Simulation summary

Compound & Space group & Case & Theory & Remark & Result \\
\hline
a-TiO2 slab with 4.1 surface OH per nm² & - & reaction C2H3O2* + H2 → AcOH + H* at a full inhibitor layer of acetic acid (bound by AcOH + OH* → C2H3O2* + H2O; 4.1 per nm²), surface cell area 1.46 nm² & ωB97M-V//r2SCAN+rVV10 & r2SCAN+rVV10 missed its lab check on layers' densities and losses; one patch of a glass that a learned potential made & final-state energy with products adsorbed, relative to reactants at infinite separation 1.09 eV; energy of the separated products relative to the separated reactants 2.12 eV; desorption energy of the gaseous by-product 1.03 eV \\
Si_3≡Si• centre near the interface of SiO2 on Si0.75Ge0.25(001) strained to Si & - & 0.8 Å into the Si0.75Ge0.25 from interface 2, total charge 0, reaction: Si• + NH3 → Si-NH2 + H & r2SCAN + transition-state theory with a kT/h prefactor & one path at one site in one model; the bonds that change differ from those named; the released atom ends up bonded, not free; the products have a lower arrangement; not checked against measurements & zero-point-corrected log10 of the reverse reaction rate in s⁻¹ at 125 °C 4.4; zero-point-corrected log10 of the reverse reaction rate in s⁻¹ at 400 °C 8.1 \\
rock salt GaN with Y on 16.7% of the cation sites & - & stress-free, one quasi-random Ga40Y8N48 cell & r2SCAN+rVV10 & - & average Bader charge of Ga 1.66 e; average Bader charge of Y 2.04 e; average Bader charge of N -1.72 e \\
amorphous 1:3:2 indium-gallium-zinc oxide & - & O atom (neighbours Ga at 1.88 Å (which has 4 O), Ga at 2.02 Å (5 O), In at 2.17 Å (6 O)), defect-free quenched configuration #3 & r2SCAN ΔSCF & not checked against measurements; a learned potential made the glass & O 1s binding energy relative to the average for oxygen in the defect-free film -0.29 eV \\
amorphous SiOₓ with x = 1.75 (modelled as Si40O70) & - & reaction Si-Si + HF → Si-F + H-Si of one molecule with one Si-Si bond, at one 2.37 Å bond picked for a low transition state, with the attacked Si bonded to 3 O and 1 Si, and the leaving Si to 3 O and 1 Si at angles of 107°, 110° and 112° to the bond & r2SCAN+rVV10 & the glass is a bond-switching model & calculated Eg (Γ point, unreacted cell without the molecule) 4.81 eV; calculated Γ-point band gap of the supercell in the pre-reaction complex 4.83 eV; calculated Γ-point band gap of the product supercell 4.85 eV \\
OH-terminated α-cristobalite SiO2(101) with 4.9 single Si-OH groups per nm² & - & band of the O-H stretch of weakly hydrogen-bonded OH bonded to Hf and Si (one mode per cell) at the reacting site after the step O-HfCl3* + H2S → O-HfCl2(SH)* + HCl (earlier: HfCl4 binds at O-H and loses Cl as HCl), 1.6 nm² surface cell & GGA-PBEsol & the product may have lower forms & average length of the bonds undergoing the stretching vibration 0.993 Å \\
amorphous In-Ga-Zn oxide (In:Ga:Zn = 4:2:3) & - & defect-free & HSE06 on r2SCAN geometries & such values missed their lab check, which had only other elements; a learned potential made the glass & per-sample mean magnitude of the ¹¹⁵In nuclear quadrupole coupling constant C_Q, averaged across 6 quenched samples 209 MHz; ¹¹⁵In ⟨abs(C_Q)⟩ (min over 6 quenched cells) 192 MHz; highest per-sample mean magnitude of the ¹¹⁵In nuclear quadrupole coupling constant C_Q across 6 quenched samples 221 MHz; scatter (1σ) of the mean size of the quadrupole coupling C_Q of ¹¹⁵In (over 6 quenched samples) 10 MHz \\
free-standing (001) slab of polar orthorhombic (Pca21) ZrO2 with 6 cation layers & - & polar axis ∥ c, biaxial strain ε = +3%, 1 × (OH⁻ on the +P face, H⁺ on the −P face) added per 28 Å² surface cell & r2SCAN+rVV10 & not checked against measurements & mid-film polar off-centering as a proportion of bulk, measured along the bulk off-centering direction 129 %; mid-film cation–anion polar displacement (in-plane magnitude) 0.017 Å; out-of-plane cation displacement relative to the anions at the slab centre (towards the positive face) 0.314 Å \\
F-terminated Si(111) (one F per top-layer Si atom) & - & Cl atom (in Cl3Hf; bonded to Hf; one of 3 alike) of reacted HfCl4 (split into Cl3FHf (with F from the slab, on F) and Cl (on Si)), at a coverage of 0.87/nm² & r2SCAN on r2SCAN+rVV10 geometries & an idealized termination; other products may be lower & initial-state Bader charge of Cl (no core hole) -0.57 e; Bader charge on Cl in the core-hole state, including the charge of the hole 0.13 e; core-hole-induced increase in the adsorbate's Bader electron count (overestimates CT) 0.14 \\
nickel monosilicide & Pnma & one P atom captured by the Ni monovacancy, P coordination: 5 Ni + 3 Si, one Si shifted from Si site to Ni site, includes vacancy creation, reference states: gaseous P2 for P, pure element for removed Ni & r²SCAN & not checked against measurements & energy of solution ΔE_sol (ZPE not included) 1.94 eV; ZPE-corrected solution energy 1.97 eV \\
adsorbed atomic H on Al-terminated RuAl(100) precovered with CH3 at 7.4 × 10¹⁴ cm⁻² & - & supercell area of 1.07 nm² & optB88-vdW//rev-vdW-DF2 & the same calculation in rev-vdW-DF2 missed its lab check on clean surfaces & E_form (ref. H2(g)) -0.32 eV; change in E_ads with respect to the pristine surface (positive = less strongly bound) -0.08 eV \\
the gas-phase reaction Ni(dmamp)2 + NH3 → Ni(NH2)(dmamp) + Hdmamp & - & dmamp: 1-dimethylamino-2-methyl-2-propoxo & transition-state theory on ωB97M(2)//PBE0-D3(BJ) & not checked against measurements; the saddle lies below the separated products; far from the other functionals; a ground state's spin is unsure; the products need a change of spin; the barrier from the reactants' complex may be much higher & log10 of the pseudo-first-order rate coefficient (s⁻¹) at 200 °C under 100 Pa of the co-reactant -10.9; log10 of the pseudo-first-order rate coefficient (s⁻¹) at 300 °C under 100 Pa of the co-reactant -8.6; log10 of the pseudo-first-order rate coefficient (s⁻¹) at 400 °C under 100 Pa of the co-reactant -6.9 \\
CaPd2Al3 & P6/mmm & after r2SCAN structural relaxation & LAK + Boltzmann transport with a constant mean free path & not checked against measurements & orbital MR (B ⊥ I, Bλ = 100 T nm, three-axis average) 8.2 %; orbital MR (B ⊥ I, Bλ = 1000 T nm, three-axis average) 130 %; relative resistivity change from orbital motion in a longitudinal magnetic field, averaged over three axes at Bℓ = 100 T nm 3.4 %; relative resistivity change from orbital motion in a longitudinal magnetic field, averaged over three axes at Bℓ = 1000 T nm 37 % \\
gas-phase reaction AlCl3(NMe3) → AlCl3 + NMe3 & - & - & a collision-limit estimate on CCSD(T)//PBE0-D3(BJ) & not checked against measurements & maximum possible log10 k∞ at 200 °C, k∞ in s⁻¹ -1.5; maximum possible log10 k∞ at 300 °C, k∞ in s⁻¹ 2.1; maximum possible log10 k∞ at 400 °C, k∞ in s⁻¹ 4.5 \\
cubic Laves phase ScIr2 & - & after r2SCAN structural relaxation & GGA-PBEsol & the lattice has imaginary phonons at 295 K in one or more functionals & Sharvin conductance per unit area through the (001) plane 0.391 ×10¹⁵ S/m²; Sharvin conductance per unit area through the (110) plane 0.372 ×10¹⁵ S/m²; Sharvin conductance per unit area through the (111) plane 0.373 ×10¹⁵ S/m² \\
isolated I⁰–Re⁰ atom pair & - & lowest-energy state found, zero impact parameter, as a function of c.m. collision energy & scalar-relativistic Hartree-Fock & not checked against measurements & r_min at 300 eV 1.019 Å; r_min at 1000 eV 0.758 Å; r_min at 3000 eV 0.557 Å \\
free-standing (011) slab of polar orthorhombic (Pca21) Hf0.5Zr0.5O2 with 8 cation layers & - & polar axis [001], Hf planes alternating with Zr planes, NH-for-O substitution at a coverage of 3 per 37 Å² on each surface & r2SCAN+rVV10 & not checked against measurements; it may have no barrier to the lower form; only metastable & ⟨d(M–NH)⟩ for μ_3-NH on the P+ face 2.25 Å; mean net charge from Bader analysis of NH with 3 cation neighbours on the polarisation's positive face -1.22 e; ⟨d(M–NH2)⟩ for μ_2-NH2 on the P+ face 2.38 Å; mean net charge from Bader analysis of NH2 with 2 cation neighbours on the polarisation's positive face -0.67 e; mean d(M–O_3c) at the P⁺ surface 2.14 Å; average Bader charge on O atoms bonded to 3 cations at the positively polarized surface -1.34 e \\
copper (111) surface, bare before adsorption, with 4.6 × 10¹⁴ O atoms/cm² adsorbed & - & 0.66 nm² supercell & r2SCAN+rVV10 & from a provisional projection & initial-state average ICOHP of the back bonds to Cu left unbroken, for surface Cu that gains 1 added O neighbors -0.86 eV; post-modification mean ICOHP of surviving Cu-Cu back bonds at surface Cu bonded to 1 added O -0.74 eV \\
gas-phase reaction HfCp2Cl2 + Si(NH2)3 → HfCp2Cl + SiCl(NH2)3 & - & second reactant: a molecular model of a K centre, which is a threefold Si with an unpaired electron; surface modeled: silicon nitride & ωB97M-V//ωB97X-D3(BJ) & not checked against measurements; strong spin-orbit coupling is left out & enthalpy of reaction at 298 K -54.7 kJ/mol; reaction free energy ΔG at 100 °C and 1 bar -56.4 kJ/mol; reaction free energy ΔG at 200 °C and 1 bar -56.8 kJ/mol; reaction free energy ΔG at 300 °C and 1 bar -57.2 kJ/mol; reaction free energy ΔG at 400 °C and 1 bar -57.6 kJ/mol \\
an O vacancy with added H near the interface of amorphous Al2O3 on amorphous InGaZn4O7 & - & 0.1 Å into the amorphous Al2O3 from interface 1 & HSE & one site in one model; the glass itself may hold the carrier; the passivant doesn't stay bonded at the defect; a nearby site is lower; a lower state of another sort isn't counted; includes a wider rearrangement of the stack; this method missed its lab check & defect level (+3/+1) above EV of a-InGaZn4O7 2.10 eV \\
gaseous [LiF]2 & - & name: lithium fluoride dimer & binary-encounter-Bethe (BEB) theory on Hartree-Fock orbitals with an ωB97M-V threshold & not checked against measurements; its ionization threshold is unsure & 15 eV total electron ionisation (EI) cross-section 0.303 Å²; 20 eV total electron ionisation (EI) cross-section 1.31 Å²; 30 eV total electron ionisation (EI) cross-section 2.79 Å²; 50 eV total electron ionisation (EI) cross-section 4.18 Å²; 70 eV total electron ionisation (EI) cross-section 4.72 Å²; 100 eV total electron ionisation (EI) cross-section 4.93 Å² \\
aluminum (110) surface, bare before adsorption, with 8.9 × 10¹⁴ I atoms/cm² adsorbed & - & removal of one surface atom as AlI2(g), 0.90 nm² supercell & r2SCAN+rVV10 & not checked against measurements; a rebuilt layer, which a real surface needn't reach; an upper bound & lowest-energy removal cost among the sites examined, any ligands taken off the surface 2.24 eV \\
amorphous 4:1:1 indium-gallium-zinc oxide & - & O atom (bonded to 2 In and 2 Ga; 2.94 Å from the defect) at an O vacancy holding one H (charge +1; as H on metal; the missing O was bonded to 3 In and 1 Ga; nearest metals In at 2.2 Å, In at 2.3 Å, Zn at 2.8 Å, In at 2.8 Å and Ga at 3.3 Å) & r²SCAN & not checked against measurements; a learned potential made the glass; without the cell's charged background, about 0.2 eV higher per unit of positive charge; with the core hole its sign may differ & initial-state chemical shift of the O 1s binding energy from its mean in the defect-free film 0.36 eV; initial-state O 1s core-level binding energy shift relative to the same atom in the defect-free structure 0.01 eV \\
hcp-Ru(0001)/rocksalt-ZrN(001) (4 atomic layers)/hcp-Ru(0001) junction & - & stack listed bottom to top, 5:3:5 surface unit cells, maximum strain 1.4%, twist between close-packed rows of successive crystals 14° then 14° & r²SCAN & an idealized interface & σ_Bader(Ru, bottom) -2.8 e/nm²; areal Bader charge density of the ZrN 5.5 e/nm²; Bader charge per area on the upper Ru (positive = electron loss) -2.8 e/nm² \\
a-InGaZnO4 model prepared by cooling at 270 K/ps & - & Zn atom (bonded to 5 O at 1.94 to 2.24 Å), defect-free quenched configuration #3 & r²SCAN & such values missed their lab check; a learned potential made the glass & ⁶⁷Zn C_Q 23.9 MHz; electric field gradient asymmetry parameter 0.26 \\
SiF4 adsorbed on Si-terminated hexagonal MoSi2(10-11) & - & - & rev-vdW-DF2 & this method missed its lab check on binding energies & Gibbs free energy change on adsorption (harmonic) at 200 °C and 10 Pa 0.85 eV; Gibbs free energy change on adsorption (harmonic) at 300 °C and 10 Pa 1.06 eV; Gibbs free energy change on adsorption (harmonic) at 400 °C and 10 Pa 1.27 eV \\
4H-SiC & P63mc & As on Si's site next to interstitial C, 4H polytype, charge 0, spin 1/2, on the hexagonal site of Si, about Cs symmetry, nucleus: Si with 5 C at 1.91 to 2.10 Å, 1.98 Å from the atom with the most spin & HSE & the isotropic part lacks core polarization & Si-29 contact hyperfine constant 13.5 MHz; b(²⁹Si) (A∥ = a + 2b) 0.50 MHz \\
the reaction Al(acac)(CH3)* → Al(acac)* + CH3* on Al/Ni-terminated NiAl(110) & - & acac: acetylacetonate & optB88-vdW//rev-vdW-DF2 & the same calculation in rev-vdW-DF2 missed its lab check & intrinsic activation energy of the surface step, from the adsorbed reactant 0.93 eV \\
B3-type Al0.67Sc0.33N with La at 12.5% cation-site occupancy & - & σ = 0, single SQS configuration, Al26Sc16La6N48 & LDA & not checked against measurements & total energy relative to the wurtzite structure 120.4 meV per formula unit \\
the aqueous cleavage of the Sn-O bond of Sn(CH3)(OH)2-OSn(OH)2CH3 (a cluster model of a tin-oxo resist) by OH⁻ & - & 3 further explicit waters, etchant at 1 mol/L, hydrolysis & LC-ωPBE-D3(BJ)/SMD//B3LYP-D4 & this method missed its lab check; no saddle was found, so a constrained structure stands in for it; includes the metal's uptake of water; the metal may hold too few waters; forms with a further bridge, which can be much lower, were left out & Gibbs free energy of activation for Sn–O bond cleavage at 25 °C relative to the separated reactants -21.8 kJ/mol \\
a Si dangling bond (backed by two Si and one O) near the interface of HfO2/SiO2 on Si(001) & - & 0.5 Å into the Si from interface 4, the lower (001) face of Si against SiO2, total charge 0, reaction: Si-H + H2O → Si-OH + H2 & r2SCAN+rVV10 & one path at one site in one model; the products have a lower arrangement; not checked against measurements & ΔE = E_final − E_initial 1.03 eV \\
HBr* → Br* + H* on W(110) & - & - & optB88-vdW//rev-vdW-DF2 & not checked against measurements & ΔE_rxn (species adsorbed separately) -2.44 eV \\